Simulation summary

reaction TiBr4* + Si* → TiBr3* + SiBr* on Si/Ti-terminated C54-TiSi2(131) (axes a < b < c) by harmonic transition-state theory on RPBE//rev-vdW-DF2 → base-10 logarithm of the per-site forward rate constant in s⁻¹ at 200 °C and unit coverages 1.4, base-10 logarithm of the per-site forward rate constant in s⁻¹ at 300 °C and unit coverages 3.4, base-10 logarithm of the per-site forward rate constant in s⁻¹ at 400 °C and unit coverages 4.8, log10 k_b (s⁻¹ per site, unit coverages) at 300 °C 4.5
boron substituting for aluminum at the 180-degree domain wall on (10-10) in wurtzite AlN, zigzag IDB*, defect charge 0 e, 1 defect/185 Å² of domain wall by r2SCAN+rVV10 (remark: not checked against measurements) → defect–domain-wall binding energy (positive = attractive) 0.166 eV, unsigned energy difference of the defect between the two domains 0.000 eV
SiH3(NiPr2) adsorbed on the clean m-HfO2(-111) surface, coverage 0.76 per nm², reacted: split into SiC6H16N (on O) and H (on Hf), 1 Si-H bond opened by HSE06-D3//r2SCAN+rVV10 (remark: not checked against measurements; other products may be lower) → reactive adsorption energy from the gas (negative if exothermic) -2.02 eV
amorphous InGaZnO4 (cooled at 3 K/ps), O vacancy (charge +1; the missing O was bonded to 1 In, 1 Ga and 1 Zn; nearest metals In at 1.8 Å, Ga at 2.2 Å, Zn at 2.2 Å, Zn at 2.8 Å and Ga at 3.0 Å) by DFT (r2SCAN) (remark: not checked against measurements; a learned potential made the glass; it may ionize in a larger cell; this form is never the stable one in HSE06) → In, Ga and H hyperfine-induced ESR width (SD of the full spectrum about its centre) 307.2 mT, root-mean-square width of the entire electron spin resonance spectrum arising from indium, gallium and hydrogen hyperfine interactions (neglecting the nucleus that broadens it most) 25.8 mT, fractional spin participation ratio in a supercell of approximately 170 atoms 0.072
α-cristobalite SiO2(101) with single silanols (one OH per surface Si) at 4.9 per nm², reaction O-H* + SiMe3(OMe) + NH3 → O-SiMe3* + MeOH + NH3 (first ligand exchange), lateral cell area of 1.63 nm² by ωB97M-V//r2SCAN+rVV10 with a CCSD(T) cluster correction (remark: not checked against measurements) → binding energy of both co-adsorbed molecules before reaction, negative if bound -1.47 eV, ΔE_rxn from the separated reactants to the separated products -0.38 eV, energy of reaction from isolated reactants to adsorbed products, before any product desorbs -1.42 eV, total desorption energy for the two gaseous byproducts 1.04 eV
θ-CuAl2(001), Al-terminated: cyclo[CH2CH2CH2CH2CH2CH2CHCH]* → cyclo[CH2CH2CH2CHCH2CH2CHCH]* + H* by harmonic transition-state theory on rev-vdW-DF2 (remark: this method missed its lab check on barriers) → log10 of the forward rate constant in s⁻¹ at 200 °C -6.0, log10 of the forward rate constant in s⁻¹ at 300 °C -2.8, log10 of the forward rate constant in s⁻¹ at 400 °C -0.5, log10 k_b (s⁻¹ per site, unit coverages) at 300 °C 0.9, log10 of the reactive uptake coefficient per gas-surface collision at T = 300 °C -10.6
clean Ru(0001), reaction AlEt3 → AlEt2* + Et* (AlEt3 = triethylaluminium) at a full inhibitor layer of (dimethylamino)trimethylsilane (bound by SiMe3(NMe2) → SiC5H14N* + ½ H2; 1.9 per nm²), less one molecule per cell,, slab cell with a surface area of 1.57 nm² by optB88-vdW//r2SCAN+rVV10 (remark: not checked against measurements; other bonds change too) → reaction energy from the separated reactants to the adsorbed products -2.34 eV
H3O⁺-mediated Ga–P bond hydrolysis in Ga(OH)2(H2O)–PH2 (GaP cluster model) in aqueous solution, microsolvated by 6 additional H2O, c(etchant) = 1 mol/L, bond hydrolysis by r2SCAN-D4/SMD//B3LYP-D4 (remark: this method missed its lab check; the change with temperature is unreliable; the metal has fewer neighbors than in many solids, so may react far more easily than its film; the metal may hold too few waters; ωB97M-V's barriers on metals are below measured ones) → per-bond log10 TST rate (rate in s⁻¹) for 1 M etchant at T = 80 °C 5.0, per-bond log10 TST rate (rate in s⁻¹) for 1 M etchant at T = 160 °C 6.4
NH* + O* → OH* + N* on Al3Ta (110), Al-terminated surface by r2SCAN+rVV10//rev-vdW-DF2 (remark: the same calculation in rev-vdW-DF2 missed its lab check) → barrier height from the separately adsorbed reactants 1.23 eV
aqueous cleavage of the Zn-O bond of Zn(OH)(H2O)2-OZn(OH)(H2O)2 (a cluster model of an oxide of In, Ga, Zn or Sn, such as IGZO or ITO) by HF with H3O⁺, via initial addition of the incoming ligand to the metal, 1 M etchant as a preformed complex, 3 added explicit waters by LC-ωPBE-D3(BJ)/SMD//B3LYP-D4 (remark: this method missed its lab check; includes the metal's uptake of water; the metal may hold too few waters; forms with a further bridge, which can be much lower, were left out) → ΔG_RC relative to isolated reactants (T = 25 °C) -98.4 kJ mol⁻¹, ΔG‡(TS1) vs. separated reactants (Zn–F formation, 25 °C) -84.8 kJ mol⁻¹, Gibbs free energy change from the separated reactants to the bond-intact intermediate bearing a new non-water ligand on the metal center at 25 °C -94.1 kJ mol⁻¹, Gibbs energy at 25 °C of the second transition state, where the zinc–oxygen bond breaks, referenced to infinitely separated reactants -65.2 kJ mol⁻¹, free energy of the product complex with respect to the isolated reactants at 25 °C -81.2 kJ mol⁻¹
gas-phase dissociative ionization e⁻ + ZnEt(NEtMe) → Zn(NEtMe) + C2H5⁺ + 2 e⁻ by PBE0-D3(BJ)//ωB97X-D3(BJ) (remark: not checked against measurements) → 0 K thermochemical threshold energy 11.05 eV
isolated neutral Mn–Lu atom pair, b = 0 trajectory on the lowest electronic state found, as a function of relative translational energy by scalar-relativistic MP2 (remark: not checked against measurements; far from CCSD(T), as second order isn't enough) → r_min(E = 10 eV) 1.403 Å, r_min(E = 30 eV) 1.237 Å
Ir/Ir(111), single adatom at a B-type step with alternating Ir and Mn edge atoms by transition-state theory on PBEsol (remark: the same calculation in r2SCAN+rVV10 missed its lab check on barriers; the adatom is metastable, as it's lower once it enters or rearranges the surface; the added element's arrangement is assumed) → hopping rate per path for step descent at 25 °C 1.2 s⁻¹, hopping rate per path for step descent at 100 °C 350 s⁻¹, hopping rate per path for step descent at 250 °C 220000 s⁻¹, hopping rate per path for step descent at 400 °C 7.8e+06 s⁻¹
gas-phase ion-pair formation e⁻ + AlH(NHtBu) → AlH⁻ + NHtBu⁺ (rearranged) + e⁻ by r2SCAN-D4//ωB97X-D3(BJ) (remark: not checked against measurements) → 0 K thermochemical threshold energy 7.59 eV
clean W(110), C atom (in C2H4O; bonded to O and C, and to 3 W of the surface) of reacted acetic acid (split into C2H4O (on W) and O (on W)), at a coverage of 0.88/nm² by RPBE ΔSCF on r2SCAN+rVV10 geometries (remark: its lab check passed, but had no case like this; other products may be lower) → BE(C 1s) relative to the Fermi edge with single-line experimental calibration 284.81 eV
dissociation of adsorbed HCOOH into adsorbed CHOH and O on Br-precovered Mo(110) (5.3 Br atoms per nm²), lateral cell area: 1.12 nm² by r2SCAN+rVV10//rev-vdW-DF2 (remark: the same calculation in rev-vdW-DF2 missed its lab check on clean surfaces' barriers; the layer rearranges into a higher form than its reference, and a lower one may exist; an adsorbed state may be short-lived; the barrier may be too high, as the path starts above the reactants' lowest state) → reverse barrier referenced to the products adsorbed separately 1.34 eV